First-principles data

## Ge<sub>2</sub>Sc<sub>2</sub>Te<sub>5</sub> [P-3m1, No. 164], uniaxially strained by +3% along [1-100]
rVV10 results
average lateral strain: -0.725 %

## Al4TeSeS2 [P3m1], +3% uniaxial strain along [11-20]
PBE+D3(BJ) results
average lateral strain: -0.757 %

## chalcopyrite CuInSe2 [I-42d], -2% uniaxial strain along [001]
PBE results
average lateral strain: 0.791 %

## LiFe2ZnAs2 [P4mm], -1% uniaxial strain along [001]
PBE results
average lateral strain: 0.248 %

## CdHgBe<sub>2</sub>S<sub>4</sub> [P3m1, No. 156], uniaxially strained by +0.75% along [0001]
PBEsol results
average lateral strain: -0.267 %

## ordered CdS<sub>0.5</sub>Se<sub>0.5</sub> [P3m1, No. 156], uniaxially strained by -1.5% along [0001]
PBE results
average lateral strain: 0.467 %

## BaLiAgGeSe4 [I-4], +1% uniaxial strain along [001]
PBEsol results
average lateral strain: -0.251 %

## Li<sub>7</sub>TaO<sub>6</sub> [R3, No. 146], uniaxially strained by +1.5% along [0001]
LDA results
average lateral strain: -0.424 %

## MnCoNi<sub>6</sub> [P4/mmm, No. 123], uniaxially strained by -1% along [001]
PBE results
average lateral strain: 0.365 %

## NbZrSi<sub>2</sub>O<sub>8</sub> [I-4m2, No. 119], uniaxially strained by +3.6% along [001]
PBEsol results
average lateral strain: -1.171 %

## ilmenite silver bismuthate, uniaxially strained by +3.6% along [0001]
r2SCAN results
average lateral strain: -0.811 %

## PtPdSe<sub>2</sub>S<sub>2</sub> [P2<sub>1</sub>, No. 4], uniaxially strained by +3% along [100]
rev-vdW-DF2 results
average lateral strain: -1.403 %

## WMoO4 [P-6m2], +0.5% uniaxial strain along [1-100]
PBE+D3(BJ) results
average lateral strain: -0.110 %

## In<sub>2</sub>GaSb<sub>3</sub> [P3m1, No. 156], uniaxially strained by -3% along [0001]
PBEsol results
average lateral strain: 0.784 %

## Hg2ZnS2Se [P3m1], -2% uniaxial strain along [1-100]
PBE results
average lateral strain: 0.676 %

## InAlAsSb [R3m], -0.5% uniaxial strain along [0001]
PBE results
average lateral strain: 0.105 %